compound & system & theory & remark & result \\
\hline
a 5-atom Sb cluster on monolayer MoSe2 & lowest flat-lying form & r²SCAN+rVV10 & - & shortest Sb-Sb distance within the cluster 2.67 Å; shortest distance to a surface Se atom 3.57 Å; net Bader charge on the cluster 0.12 e; net Hirshfeld spin moment on the cluster 0.9 μB; adhesion energy against the free cluster frozen in this shape (positive if bound) 0.96 eV \\
cluster of 4 Sb atoms on a MoTe$_2$ monolayer & most stable three-dimensional or standing geometry & r²SCAN+rVV10 & - & shortest Sb-Sb distance within the cluster 2.82 Å; shortest distance to a surface Te atom 4.00 Å; net Bader charge on the cluster 0.04 e; net Hirshfeld spin moment on the cluster 0.0 μB; adhesion energy against the free cluster frozen in this shape (positive if bound) 0.59 eV \\
3-atom Sb cluster on TiN(111) capped by 1 ML O occupying the N sites of the following layer & minimum-energy surface-parallel geometry & r²SCAN+rVV10 & an idealized termination & shortest Sb-Sb distance within the cluster 2.72 Å; shortest distance to a surface O atom 2.36 Å; net Bader charge on the cluster 0.84 e; net Hirshfeld spin moment on the cluster 0.0 μB; adhesion energy against the free cluster frozen in this shape (positive if bound) 1.51 eV \\